We ran HSE06 on ZrGaSe in P4/nmm and found that its N(E) within ~0.2 eV of EF is 0.352 states/eV per atom.
We ran WC on orthorhombic ordered Ga₀.₅Al₀.₅P₀.₂₅Sb₀.₅As₀.₂₅ in Pmm2 and found that its mixing enthalpy with respect to Pmm2 Ga₂Al₂PAs₃ and Pmm2 Ga₂Al₂PSb₃ is 24.29 meV/atom.
We ran PBEsol on the (112̄0) hexagonal ordered HfSb₀.₂₅As₀.₅P₀.₂₅ surface in P6̄m2 (7.5 Å thick film) and found that its specific surface energy is 1.56 J/m^2.
We ran PBEsol on Ni_Au in cubic SrAu₄Sn in F4̄3m (1/16 substitution) and found that its net spin magnetic moment per cell is 1.032 μ_B and its largest atomic spin magnetic moment is 0.318 μ_B.
When In6Te3SeS4 in P1 is calculated with PET-OMat-S (machine-learned potential), the E_f is -0.40 eV/atom.
When Sc2Hf5ZrN8 in I4/mmm is calculated with r2SCAN, the ρ_calc is 10.69 g cm⁻³, the mean nearest-neighbour (NN) spacing is 2.244 Å, the unit-cell parameter a is 6.387 Å, the cell parameter along the c axis is 9.031 Å, the mean nearest-neighbour (NN) distance of zirconium for a coordination number of 6 is 2.294 Å and the mean nearest-neighbour (NN) distance of hafnium for a coordination number of 6 is 2.251 Å.
When the (010) surface of Sc5MoN6 in C2/m (9.3 Å film) is calculated with PBEsol, the calculated band-gap energy is 0.00 eV.
We ran HSE06 on a neutral N vacancy in K2TiWN4 in I-4 (40-atom cell, from the pure elements) (remark: doubtful: it includes the strain energy of another functional's geometry) and found that its E_f is 3.00 eV.
We ran PBEsol on the (010) orthorhombic BaIr₂Sn₂ surface in Fddd (5.8 Å thick film) and found that its N(E) within ~0.2 eV of EF is 0.708 states/eV per atom.
We ran r2SCAN on the (100) tetragonal BaPdSn₃ surface in I4mm (9.8 Å thick film) and found that its mean nearest-neighbour (NN) spacing is 2.863 Å, its film thickness (nucleus to nucleus) is 7.628 Å and its min. internuclear distance is 2.580 Å.
When a neutral Mg-on-Cd antisite in Mg2CdZnTe4 in R3m (32-atom cell, from the pure elements) is calculated with MACE-MPA-0 (machine-learned potential), the E_f is -0.83 eV.
We ran r²SCAN+SOC on the (100) surface of YFeIrSi2 in I-4m2 (4.0 Å film) and found that its specific surface energy is 1.88 J/m^2.